Compound  Space group  Case  Method  Remark  Result
hexagonal lanthanum sesquioxide  P-3m1  hydrogen interstitial defect complexed with a germanium-on-lanthanum substitution, charge +2, C1 symmetry, further mode above the host's phonon bands: the 4th highest of 4, largest on an O with 1 Ge, 3 La and 3 O as neighbours  r2SCAN  -  harmonic vibrational wavenumber 648 1/cm
monoclinic zirconium(IV) oxide  P2_1/c  magnesium-on-zirconium substitution, charge 0, C1 symmetry, local vibrational mode: the only one, mainly a stretch of O-O  HSE06 at r2SCAN's lattice  its lab check passed, but had no case like this  harmonic vibrational wavenumber 943 1/cm
bare Mo(110)  -  band of the bend of CH bonded to two C and O (mixed with the C-C stretch of CH3 bonded to C; the lower in wavenumber of 2 such; one mode per cell) at the reacting site after the step AlMe2(OiPr) → AlMe(OiPr)* + Me*, 1.1 nm² cell  PBEsol  such values missed their lab check in r2SCAN+rVV10; the product may have lower forms  ω_harm 1245 1/cm
2H-tungsten(IV) sulfide  P6_3/mmc  hydrogen interstitial defect complexed with a sulfur vacancy, 2H polytype, at the measured lattice, charge -1, C3v symmetry, local vibrational mode: the highest of 2  r2SCAN  the ground state's spin is unsure  harmonic vibrational wavenumber 1188 1/cm; harmonic vibrational frequency of the deuterated defect (H → D) 842 1/cm
α-cristobalite SiO2(101) with 4.9 single silanols per nm²  -  band of the bend of OH bonded to Si (mixed with the Si-O stretch of OH bonded to Si; motion of the slab's own bonds; the 2nd highest in wavenumber of 3 such; one mode per cell) at the reacting site before the step Hf-O-H* + HfCl4 → Hf-O-HfCl3* + HCl (earlier: HfCl4 binds at O-H and loses Cl as HCl, then H2O replaces the grafted group's Cl with OH, releasing HCl (three times)), 1.6 nm² cell  PBEsol  such values missed their lab check in r2SCAN+rVV10  ω_harm 991 1/cm
hydroxyl-terminated monoclinic HfO2(-111) with 2.3 terminal and 2.3 bridged OH per nm²  -  band of the Hf-O stretch of OH bonded to Hf and In (mixed with the symmetric In-C stretch of CH3 bonded to In; In-O stretch of OH bonded to Hf and In; one mode per cell) at the reacting site after the step O-H* + InMe3 → O-InMe2* + CH4, supercell cross-section 1.3 nm²  PBEsol  such values missed their lab check in r2SCAN+rVV10; another conformer than in r2SCAN+rVV10; noisy force constants; the product may have lower forms; less sure, as it couples to atoms that were held  ω_harm 480 1/cm
clean Al(111)  -  band of the antisymmetric Mo-F stretch of F bonded to Al and Mo (mixed with the motion of the slab's own bonds; 2 modes per cell) at the reacting site after the step MoF6 → MoF5* + F*, supercell cross-section 1.1 nm²  PBEsol  such values missed their lab check in r2SCAN+rVV10; the product may have lower forms; less sure, as it couples to atoms that were held  mean harmonic wavenumber weighted by IR intensity 345 1/cm
bare Ru(0001)  -  band of the symmetric Ru-C stretch of CH2 bonded to C and three Ru (mixed with the skeletal bend at Ru bonded to C and 9 Ru; one mode per cell) at the reacting site after the step ZnEt2 → ZnEt* + Et*, 1.0 nm² cell  rev-vdW-DF2  such values missed their lab check in r2SCAN+rVV10; the product may have lower forms  ω_harm 354 1/cm
MgO (magnesium monoxide)  Fm-3m  scandium-on-magnesium substitution complexed with a boron-on-magnesium substitution, charge 0, C1 symmetry, local vibrational mode: the 2nd highest of 2, an asymmetric O-B-O stretch  r2SCAN  its lab check passed, but had no case like this  harmonic vibrational wavenumber 775 1/cm; harmonic LVM frequency for ¹⁰B instead of ¹¹B at the defect B site 795 1/cm
cubic indium monophosphide  F-43m  phosphorus on the indium site complexed with a cadmium-on-indium substitution, charge +1, Cs symmetry, local vibrational mode: the highest of 9 found about its light atoms  PBEsol at r2SCAN's lattice  further local modes may be missing  ω_harm (64-site cell, 1 k-point) 385 1/cm
4H-carborundum  -  gallium-on-silicon substitution complexed with a boron-on-silicon substitution, 4H polytype, charge -1, C1 symmetry, local vibrational mode: the 2nd highest of 3, in a phonon gap  PBEsol at r2SCAN's lattice  its lab check passed, but had no case like this  ω_harm (96-site cell, 1 k-point) 697 1/cm
otherwise H-covered Si(001)-2×1  -  band of the symmetric Ge-H stretch of GeH3 bonded to Si (one mode per cell) at the reacting site after the step Ge2H6(g) → GeH3* + GeH3* (at the two atoms of one dimer (bare Si and bare Sn)), 2.4 nm² cell  r2SCAN+rVV10  the product may have lower forms  ω_harm 2113 1/cm; Morse estimate of the anharmonic vibrational wave number 2035 1/cm; vibrational wavenumber in the harmonic approximation with hydrogen exchanged for deuterium 1497 1/cm
clean Ir(111)  -  band of the umbrella of CH3 bonded to Al and Ir (one mode per cell) at the reacting site before the step Cl* + AlMe2* → AlMe2Cl (earlier: AlMe2Cl monomer dissociates at its bond to Cl), supercell cross-section 1.0 nm²  rev-vdW-DF2  such values missed their lab check in r2SCAN+rVV10  ω_harm 1204 1/cm
Ge(100)-(2×1), with one OH and one H on each dimer, and every OH on the same side of the row  -  band of the bend of OH bonded to Ge (the higher in wavenumber of 2 such; one mode per cell) at the reacting site after the step O-H* + Hf(NEtMe)4 → O-Hf(NEtMe)3* + HNEtMe, 1.3 nm² cell  rev-vdW-DF2  the product may have lower forms  ω_harm 1060 1/cm
cubic gallium monophosphide  -  nitrogen-on-phosphorus substitution complexed with a magnesium-on-gallium substitution, charge -1, C3v symmetry, local vibrational mode: the 2nd highest of 3, mainly a stretch of Mg-N  r2SCAN  -  harmonic vibrational wavenumber 500 1/cm; ω_harm (64-site cell, 1 k-point) 507 1/cm; harmonic vibrational frequency with the defect's ¹⁴N replaced by ¹⁵N 486 1/cm; harmonic wavenumber ν̃ of the ²⁶Mg-labelled defect (²⁶Mg replacing ²⁴Mg) 497 1/cm
bare bixbyite In2O3(111)  -  band of the skeletal bend at Mo bonded to Cl and three O (mixed with the skeletal bend at In bonded to six O; one mode per cell) at the reacting site after the step MoO2Cl2 → MoO2Cl* + Cl*, supercell cross-section 1.8 nm²  PBEsol  such values missed their lab check in r2SCAN+rVV10; other bonds also changed, which the equation doesn't show; the product may have lower forms  ω_harm 322 1/cm
clean W(110)  -  band of the W-O stretch of O bonded to Mo and W (mixed with the Mo-O stretch of O bonded to Mo and W; one mode per cell) at the reacting site before the step MoO2Cl* → MoO2* + Cl* (earlier: MoO2Cl2 dissociates at its bond to Cl), supercell cross-section 1.1 nm²  rev-vdW-DF2  such values missed their lab check in r2SCAN+rVV10; other bonds also changed, which the equation doesn't show  ω_harm 465 1/cm
wurtzite AlN  P63mc  C on Al's site, charge 0, Cs symmetry, local vibrational mode: the 3rd highest of 3, mostly of atoms other than the defect's C, in a phonon gap  PBEsol at r2SCAN's lattice  its lab check passed, but had no case like this  harmonic vibrational wavenumber 577 1/cm
monoclinic gallium sesquioxide  -  zinc-on-gallium substitution complexed with a nitrogen-on-oxygen substitution, charge +2, at a 4-fold site of Ga and a 3-fold site of O, C1 symmetry, local vibrational mode: the only one, mainly a stretch of O-N  RPBE at r2SCAN's lattice  its lab check passed, but had no case like this  harmonic vibrational wavenumber 1284 1/cm
CuAu-type In0.5Ga0.5As  -  tellurium-on-arsenic substitution complexed with a beryllium-on-gallium substitution, In and Ga in alternate (001) planes (the real alloy is mostly random), charge 0, Cs symmetry, local vibrational mode: the highest of 3, mainly a stretch of As-Be  HSE06 at r2SCAN's lattice  -  ω_harm (64-site cell, 1 k-point) 488 1/cm
(0001) face of beta-Si3N4 carrying 6.0 NH2 sites and 6.0 NH sites per nm²  -  band of the Si-N stretch of NH2 bonded to Si (mixed with the motion of the slab's own bonds; 4 modes per cell) at the reacting site before the step N-H* + SiMe3(NMe2) → N-SiMe2(NMe2)* + CH4, supercell cross-section 1.5 nm²  r2SCAN+rVV10  such values missed their lab check in r2SCAN+rVV10  mean harmonic wavenumber weighted by IR intensity 836 1/cm; vibrational wavenumber in the harmonic approximation with hydrogen exchanged for deuterium 794 1/cm
alpha-quartz GeO2  P3121  N on O's site next to interstitial H, charge +1, C1 symmetry, local vibrational mode: the 3rd highest of 3, an asymmetric Ge-N-Ge stretch, in a phonon gap  RPBE at r2SCAN's lattice  its lab check passed, but had no case like this  harmonic vibrational wavenumber 659 1/cm
amorphous InGaZnO4 with 6.9 OH per nm²  -  band of the Ga-F stretch of F bonded to Ga and W (mixed with the W-O stretch of OH bonded to Ga and W; one mode per cell) at the reacting site before the step O-WF5* + H2O → O-WF4(OH)* + HF (earlier: WF6 binds at O-H and loses F as HF), 1.2 nm² cell  PBEsol  such values missed their lab check in r2SCAN+rVV10; one small patch, and a learned potential made the glass  ω_harm 443 1/cm
(10-10) surface of GaN with one NH2 group bonded to each outermost gallium and one hydrogen atom to each outermost nitrogen  -  band of the rock of NH2 bonded to Ga (mixed with the wag of NH2 bonded to Ga and Hf; twist of NH2 bonded to Ga and Hf; the higher in wavenumber of 2 such; one mode per cell) at the reacting site after the step N-H* + HfCl4 → N-HfCl3* + HCl, supercell cross-section 1.0 nm²  PBEsol  the product may have lower forms  ω_harm 948 1/cm